Simulation summary

Task: estimate the optB88-vdW//r2SCAN+rVV10 result for the reaction [C7H7N]H* + Hf(NMe2)4 → [C7H7N]Hf(NMe2)3* + HNMe2 (Hf(NMe2)4 = tetrakis(dimethylamido)hafnium) at a full inhibitor layer of p-toluidine (bound by toluidine + OH* → C7H8N* + H2O; 4.2 per nm²) on amorphous HfO₂ with 6.7 OH/nm² (A = 1.19 nm² per cell) (remark: not checked against measurements; from a constrained structure, not a true saddle; one patch of a glass that a learned potential made).
Answer: ΔE‡ relative to the separated reactants 3.74 eV and activation barrier relative to the adsorbed state 4.65 eV

Task: estimate the rev-vdW-DF2//r2SCAN+rVV10 result for bis(cyclopentadienyl)cobalt adsorbed on clean (100) surface of TiN (A = 1.16 nm² per cell) (remark: not checked against measurements).
Answer: adsorption energy of the intact molecule, negative when bound -0.79 eV

Task: estimate the rev-vdW-DF2//r2SCAN+rVV10 result for tricarbonyl(trimethylenemethane)ruthenium adsorbed on a full inhibitor layer of 1,3-diisopropylimidazol-2-ylidene (bound by IiPr + H* → C9H17N2*; 0.7 per nm²) on methylated amorphous SiO₂ as a model for SiOCH, with 2.8 Si–CH₃ nm⁻² and 1.4 OH nm⁻² (A = 1.45 nm² per cell) (remark: not checked against measurements; one patch of a glass that a learned potential made; the slab may have a lower form).
Answer: adsorption energy of the intact molecule, negative when bound -0.51 eV

Task: estimate the transition-state theory on rev-vdW-DF2//r2SCAN+rVV10 result for the reaction HfCp2Me2 → C12H15Hf* + H* (by C-H scission; HfCp2Me2 = bis(cyclopentadienyl)dimethylhafnium) at a full inhibitor layer of acetic acid (bound by AcOH → C2H3O2* + ½ H2; 7.6 per nm²), less one molecule per cell, on Ru(0001) (clean surface) (in-plane cell area 1.57 nm², pressure of the gas 10 Pa) (remark: not checked against measurements; a higher saddle may lie on the way; from a constrained structure, not a true saddle; the inhibitors move aside, over an unknown barrier; with estimated vibrations).
Answer: log k (base 10, k in s⁻¹) for the surface reaction from the adsorbed state at 250 °C -16.4

Q: What does r2SCAN+rVV10 give for the reaction Hf(NMe2)4 → C8H23HfN4* + H* (by C-H scission; Hf(NMe2)4 = tetrakis(dimethylamido)hafnium) at a full inhibitor layer of pinacolborane (bound by HBpin → BC6H12O2* + ½ H2; 2.7 per nm²), less one molecule per cell, on W(110) (clean surface) (A = 1.48 nm² per cell) (remark: not checked against measurements; other bonds change too)?
A: The energy of the adsorbed products relative to the separated reactants is -1.96 eV.